Simulation summary

Task: estimate the RPBE result for AlBNAs in #156.
Answer: harmonic mean of the directional hole effective masses 0.318 m_e

Q: What does SCAN give for PdCo₂Pt in #12?
A: The net spin moment is 1.10 μB per atom.

Task: estimate the HSE06@PBE result for Ga3PAsSb in Cm.
Answer: computed bandgap energy 1.12 eV

Q: What does r2SCAN give for Ba₂ZrTiO₆ in #123 (superlattice with a 1 + 1 repeat) (remark: doubtful)?
A: The average electron effective mass is 0.75 m_e.

Q: What does LDA give for Mn₂Cu₂Cd₂AlIn in #99 (superlattice with a 1 + 1 repeat)?
A: The net spin moment is 0.70 μB per atom.

Task: estimate the PBEsol result for Zr₂NbNiSi₄ in #6.
Answer: computed bandgap energy 0.00 eV

Task: estimate the PBE result for GaAlSiO in #156.
Answer: formation enthalpy -0.51 eV/atom

Q: What does MACE-MPA-0+D3(BJ) (machine-learned potential) give for NaLiTe in #129?
A: The GH is 14.96 GPa, the Young's modulus (Voigt–Reuss–Hill average) is 37.68 GPa, the elastic tensor component C11 is 60.18 GPa, the elastic tensor component C12 is 5.16 GPa, the elastic tensor component C13 is 14.19 GPa and the elastic tensor component C33 is 47.59 GPa.

Q: What does PBE give for LiMg in #164 (superlattice with a 4 + 4 repeat)?
A: The electronic density of states near the Fermi level (within about 0.4 eV) is 0.418 states/eV per atom.

Task: estimate the PBEsol result for a freestanding sheet of MoSSe.
Answer: computed bandgap energy 1.66 eV

Task: estimate the PBE result for ZrSnS₂Se₂ in #17 (superlattice with a 2 + 2 repeat).
Answer: mean Sn–neighbor distance (4 nearest neighbors) 2.502 angstrom

Task: estimate the optB86b-vdW result for a freestanding sheet of InSe.
Answer: formation enthalpy -0.41 eV/atom